Calculated properties

tungsten disulphide, S recoil, 2H polytype, bonded to 3 W, 150-atom supercell at 0 K, r2SCAN+rVV10 lattice, recoil along [0.7 0.3 -1 0.48], 31° off a bond direction, passing 0.8 Å from the S atom 4.4 Å ahead
functional: r2SCAN molecular dynamics
largest single-atom E_kin excluding the struck atom, following a recoil of 29.7 eV: 6.3 eV
largest single-atom E_kin excluding the struck atom, following a recoil of 35.7 eV: 6.6 eV
largest single-atom E_kin excluding the struck atom, following a recoil of 42.8 eV: 7.7 eV
largest single-atom E_kin excluding the struck atom, following a recoil of 51.4 eV: 7.8 eV
largest single-atom E_kin excluding the struck atom, following a recoil of 56.3 eV: 7.7 eV
largest single-atom E_kin excluding the struck atom, following a recoil of 61.6 eV: 12.5 eV